Computed values

Q: What does TASK on r2SCAN geometries give for the coherent twin boundary through the anions on (111) in ScN [Fm-3m] (repeated every 28 Å) (remark: not checked against measurements; a shift away from the gap comes only from the repetition)?
A: The computed band gap reduction is 0.062 eV, the valence band edge shift with respect to the perfect crystal is 0.146 eV and the conduction band minimum relative to that of the pristine bulk is 0.084 eV.

Task: estimate the TASK on r2SCAN geometries result for the shifted antiphase boundary (APB) on the (110) plane of BAs [F-43m] (periodic images 31 Å apart) (remark: not checked against measurements).
Answer: computed band gap reduction 0.219 eV, valence band edge shift with respect to the perfect crystal 0.119 eV and conduction band minimum relative to that of the pristine bulk -0.101 eV

Q: What does DFT (r2SCAN) give for the antiphase boundary on (110) in AlP [F-43m] (after sliding sideways from the ideal structure, repeated every 29 Å) (remark: not checked against measurements)?
A: The computed band gap reduction is 0.719 eV, the valence band edge shift with respect to the perfect crystal is 0.646 eV and the conduction band minimum relative to that of the pristine bulk is -0.073 eV.

Q: What does HSE06 on r2SCAN geometries give for the (0001) lamella of four cubic-stacked layers in GaAs [P6₃mc] (both boundaries taken together, periodic images 59 Å apart) (remark: not checked against measurements; a shift away from the gap comes only from the repetition)?
A: The computed band gap reduction is 0.007 eV, the valence band edge shift with respect to the perfect crystal is -0.012 eV and the conduction band minimum relative to that of the pristine bulk is -0.019 eV.

Task: estimate the DFT (r2SCAN) result for the (0001) lamella of four cubic-stacked layers in ZnO [P6₃mc] (both boundaries taken together, periodic images 52 Å apart) (remark: not checked against measurements).
Answer: computed band gap reduction 0.127 eV, valence band edge shift with respect to the perfect crystal 0.072 eV and conduction band minimum relative to that of the pristine bulk -0.055 eV

Task: estimate the HSE06 on r2SCAN geometries result for the coherent twin boundary on (111) in Si [Fd-3m] (under 3% compressive strain along the plane's normal, counting the work against that constant stress, repeated every 34 Å) (remark: not checked against measurements; a shift away from the gap comes only from the repetition).
Answer: computed band gap reduction -0.005 eV, valence band edge shift with respect to the perfect crystal -0.006 eV and conduction band minimum relative to that of the pristine bulk -0.001 eV

Q: What does HSE06 on r2SCAN geometries give for the intrinsic stacking fault (ISF) on (111) in Ge [Fd-3m] (2% in-plane biaxial tension (strain), periodic images 46 Å apart) (remark: not checked against measurements; the cell has little or no gap; a shift away from the gap comes only from the repetition)?
A: The computed band gap reduction is 0.129 eV, the valence band edge shift with respect to the perfect crystal is -0.006 eV and the conduction band minimum relative to that of the pristine bulk is -0.135 eV.

Q: What does DFT (r2SCAN) give for the (0001) lamella of four cubic-stacked layers in CdSe [P6₃mc] (both boundaries taken together, periodic images 57 Å apart) (remark: not checked against measurements)?
A: The computed band gap reduction is 0.034 eV, the valence band edge shift with respect to the perfect crystal is 0.010 eV and the conduction band minimum relative to that of the pristine bulk is -0.023 eV.

Task: estimate the HSE06 on r2SCAN geometries result for the anti-phase boundary on the (110) plane in GaSb [F-43m] (εxx = εyy = −2% with x and y in the plane, one per 30 Å in a periodic cell) (remark: not checked against measurements).
Answer: computed band gap reduction 0.086 eV, valence band edge shift with respect to the perfect crystal 0.013 eV, conduction band minimum relative to that of the pristine bulk -0.073 eV and computed Eg without the fault 0.805 eV

Task: estimate the DFT (r2SCAN) result for the coherent twin boundary on (111) in CdTe [F-43m] (a rotation twin, under 3% compressive strain along the plane's normal, counting the work against that constant stress, repeated every 36 Å) (remark: not checked against measurements; a shift away from the gap comes only from the repetition).
Answer: computed band gap reduction -0.013 eV, valence band edge shift with respect to the perfect crystal -0.005 eV and conduction band minimum relative to that of the pristine bulk 0.007 eV

Q: What does HSE06 on r2SCAN geometries give for the double-layer Shockley stacking fault (6,2) on the (0001) basal plane of SiC [P6₃mc] (4H polytype, Zhdanov notation read towards the Si face, 3% tensile strain normal to the plane, work against the constant normal stress included, fault spacing 52 Å) (remark: not checked against measurements)?
A: The computed band gap reduction is 0.569 eV, the valence band edge shift with respect to the perfect crystal is 0.025 eV, the conduction band minimum relative to that of the pristine bulk is -0.545 eV and the computed Eg without the fault is 2.943 eV.

Q: What does HSE06 on r2SCAN geometries give for the I1 stacking fault on (0001) in InN [P6₃mc] (2% in-plane biaxial tension (strain), periodic images 48 Å apart) (remark: not checked against measurements)?
A: The computed band gap reduction is 0.027 eV, the valence band edge shift with respect to the perfect crystal is 0.007 eV, the conduction band minimum relative to that of the pristine bulk is -0.020 eV and the computed Eg without the fault is 0.573 eV.

Q: What does DFT (r2SCAN) give for the I3 stacking fault, also called T2, on the (0001) plane in InP [P6₃mc] (periodic images 55 Å apart) (remark: not checked against measurements; a shift away from the gap comes only from the repetition)?
A: The computed band gap reduction is 0.011 eV, the valence band edge shift with respect to the perfect crystal is -0.003 eV and the conduction band minimum relative to that of the pristine bulk is -0.014 eV.

Q: What does DFT (r2SCAN) give for the coherent twin boundary on (111) in ZnS [F-43m] (a rotation twin, repeated every 34 Å) (remark: not checked against measurements; a shift away from the gap comes only from the repetition)?
A: The computed band gap reduction is -0.005 eV, the valence band edge shift with respect to the perfect crystal is 0.002 eV and the conduction band minimum relative to that of the pristine bulk is 0.008 eV.

Q: What does DFT (r2SCAN) give for the I2 stacking fault on (0001) in GaN [P63mc] (under 2% tensile biaxial strain in the plane, repeated every 51 Å) (remark: not checked against measurements)?
A: The computed band gap reduction is 0.060 eV, the valence band edge shift with respect to the perfect crystal is 0.015 eV and the conduction band minimum relative to that of the pristine bulk is -0.045 eV.

Task: estimate the DFT (r2SCAN) result for the (0001) I2 intrinsic stacking fault in AlN [P6₃mc] (εxx = εyy = −2% with x and y in the plane, one per 50 Å in a periodic cell) (remark: not checked against measurements).
Answer: computed band gap reduction 0.771 eV, valence band edge shift with respect to the perfect crystal 0.139 eV and conduction band minimum relative to that of the pristine bulk -0.632 eV

Q: What does HSE06 on r2SCAN geometries give for the coherent twin boundary on (111) in ZnTe [F-43m] (a rotation twin, under 2% compressive biaxial strain in the plane, repeated every 36 Å) (remark: not checked against measurements; a shift away from the gap comes only from the repetition)?
A: The computed band gap reduction is 0.002 eV, the valence band edge shift with respect to the perfect crystal is 0.006 eV and the conduction band minimum relative to that of the pristine bulk is 0.004 eV.

Q: What does HSE06 on r2SCAN geometries give for the coherent twin boundary through the anions on (111) in PbTe [Fm-3m] (repeated every 30 Å) (remark: not checked against measurements)?
A: The computed band gap reduction is 0.093 eV, the valence band edge shift with respect to the perfect crystal is 0.039 eV, the conduction band minimum relative to that of the pristine bulk is -0.054 eV and the computed Eg without the fault is 1.193 eV.

Task: estimate the DFT (r2SCAN) result for the coherent twin boundary on (111) in AlSb [F-43m] (a rotation twin, under 3% tensile strain along the plane's normal, counting the work against that constant stress, repeated every 36 Å) (remark: not checked against measurements).
Answer: computed band gap reduction 0.017 eV, valence band edge shift with respect to the perfect crystal 0.011 eV and conduction band minimum relative to that of the pristine bulk -0.006 eV

Task: estimate the TASK on r2SCAN geometries result for the I1 stacking fault on (0001) in CdS [P6₃mc] (2% in-plane biaxial tension (strain), periodic images 50 Å apart) (remark: not checked against measurements).
Answer: computed band gap reduction 0.021 eV, valence band edge shift with respect to the perfect crystal 0.005 eV and conduction band minimum relative to that of the pristine bulk -0.016 eV

Q: What does DFT (r2SCAN) give for the anti-phase boundary on the (112) plane in BP [F-43m] (arithmetic mean for a pair of non-identical boundaries, recurring at 30 Å intervals) (remark: not checked against measurements)?
A: The computed band gap reduction is 0.566 eV, the valence band edge shift with respect to the perfect crystal is 0.214 eV and the conduction band minimum relative to that of the pristine bulk is -0.352 eV.

Task: estimate the HSE06 on r2SCAN geometries result for the (111) CTB in ZnSe [F-43m] (rotation twin, +3% strain along the plane normal (tension positive), mechanical work at that constant stress taken into account, period 34 Å) (remark: not checked against measurements; a shift away from the gap comes only from the repetition).
Answer: computed band gap reduction -0.002 eV, valence band edge shift with respect to the perfect crystal 0.003 eV and conduction band minimum relative to that of the pristine bulk 0.005 eV

Q: What does DFT (r2SCAN) give for the three-layer (111) twin lamella in AlAs [F-43m] (both boundaries taken together, periodic images 59 Å apart) (remark: not checked against measurements; a shift away from the gap comes only from the repetition)?
A: The computed band gap reduction is -0.013 eV, the valence band edge shift with respect to the perfect crystal is 0.018 eV and the conduction band minimum relative to that of the pristine bulk is 0.031 eV.

Task: estimate the DFT (r2SCAN) result for the extrinsic (extra-plane) stacking fault on (111) in BN [F-43m] (periodic images 52 Å apart) (remark: not checked against measurements; a shift away from the gap comes only from the repetition).
Answer: computed band gap reduction -0.004 eV, valence band edge shift with respect to the perfect crystal 0.030 eV and conduction band minimum relative to that of the pristine bulk 0.034 eV

Q: What does HSE06 on r2SCAN geometries give for the intrinsic stacking fault (ISF) on (111) in InAs [F-43m] (ε⊥ = −3% (tension positive), energies as enthalpies at the resulting constant normal stress, period 48 Å) (remark: not checked against measurements; the cell has little or no gap; a shift away from the gap comes only from the repetition)?
A: The computed band gap reduction is -0.016 eV, the valence band edge shift with respect to the perfect crystal is -0.005 eV and the conduction band minimum relative to that of the pristine bulk is 0.011 eV.

Task: estimate the DFT (r2SCAN) result for the (111) CTB in GaP [F-43m] (rotational twin, 3% compressive strain normal to the plane, including the work against the corresponding constant stress, periodic images 34 Å apart) (remark: not checked against measurements; a shift away from the gap comes only from the repetition).
Answer: computed band gap reduction 0.013 eV, valence band edge shift with respect to the perfect crystal -0.008 eV and conduction band minimum relative to that of the pristine bulk -0.021 eV

Task: estimate the HSE06 on r2SCAN geometries result for the shifted antiphase boundary (APB) on the (110) plane of BeSe [F-43m] (after in-plane rigid-body translation from the ideal structure, repeat period 30 Å) (remark: not checked against measurements).
Answer: computed band gap reduction 0.084 eV, valence band edge shift with respect to the perfect crystal 0.078 eV, conduction band minimum relative to that of the pristine bulk -0.006 eV and computed Eg without the fault 3.487 eV

Q: What does DFT (r2SCAN) give for the IDB* configuration of the (10-10) inversion domain boundary in BeO [P6₃mc] (2% in-plane biaxial tension (strain), periodic images 30 Å apart) (remark: not checked against measurements; a shift away from the gap comes only from the repetition)?
A: The computed band gap reduction is -0.001 eV, the valence band edge shift with respect to the perfect crystal is -0.004 eV and the conduction band minimum relative to that of the pristine bulk is -0.003 eV.

Q: What does HSE06 on r2SCAN geometries give for the (111) CTB in InSb [F-43m] (rotation twin, repeat distance 34 Å along the normal) (remark: not checked against measurements; the cell has little or no gap; a shift away from the gap comes only from the repetition)?
A: The computed band gap reduction is -0.010 eV, the valence band edge shift with respect to the perfect crystal is -0.002 eV and the conduction band minimum relative to that of the pristine bulk is 0.009 eV.